crystal  case  method  result
gaseous MoF3Cl2⁻  triplet, anion of: dichlorotrifluoromolybdenum  ωB97X-D3(BJ)  minimum Hirshfeld spin population on any F atom 0.05; maximum Hirshfeld atomic spin population for F 0.11; minimum Hirshfeld spin population on any Cl atom 0.05; maximum Hirshfeld atomic spin population for Cl 0.10
gaseous TeOF3  name: trifluorooxotellurium  ωB97X-D3(BJ)  minimum Hirshfeld spin population on any F atom -0.01; maximum Hirshfeld atomic spin population for F 0.04